Computed values

* PtSn3S3Se5 (#156), Sb substituting for Sn (SbSn) (site 2 of 3), substituted fraction x = 1/9: AK13 theoretical widest band gap in the vicinity of the Fermi level 0.651 eV, theoretical gap between the highest occupied and lowest unoccupied levels 0.000 eV
* magnesium zirconate (#148): HLE17 theoretical widest band gap in the vicinity of the Fermi level 4.954 eV, theoretical gap between the highest occupied and lowest unoccupied levels 4.954 eV
* Bi2Ni4Zr3Sb2 (#42): PBE0 theoretical widest band gap in the vicinity of the Fermi level 1.198 eV, theoretical gap between the highest occupied and lowest unoccupied levels 1.198 eV
* Bi5AuCa8 (#82), neutral interstitial C (C(i)), calculated in a cell of 28 atoms: HSE12s (remark: doubtful) theoretical widest band gap in the vicinity of the Fermi level 0.452 eV, theoretical gap between the highest occupied and lowest unoccupied levels 0.452 eV
* AlCr3Zn2Se8 (#166), neutral Zn vacancy (VZn), calculated in a cell of 28 atoms: r2SCAN (remark: doubtful: the moment doesn't fit the electron count, so bands are partly filled on this k-mesh) theoretical widest band gap in the vicinity of the Fermi level 0.856 eV, theoretical gap between the highest occupied and lowest unoccupied levels 0.000 eV
* 6H-SiC (P63mc), Ru substituting for Si (site 2 of 3), 1 in 24: HSE12s theoretical widest band gap in the vicinity of the Fermi level 1.709 eV, theoretical gap between the highest occupied and lowest unoccupied levels 1.709 eV [measured: undoped SiC (6H, P63mc): band gap = 3.0 eV (indirect)]
* Be2Si2P3As (#5), Te substituting for As (TeAs), substituted fraction x = 1/6: PBEsol theoretical widest band gap in the vicinity of the Fermi level 0.723 eV, theoretical gap between the highest occupied and lowest unoccupied levels 0.000 eV
* ZnNaSeH (#166), Cd substituting for Zn (CdZn), substituted fraction x = 1/8: MS1 theoretical widest band gap in the vicinity of the Fermi level 2.642 eV, theoretical gap between the highest occupied and lowest unoccupied levels 2.642 eV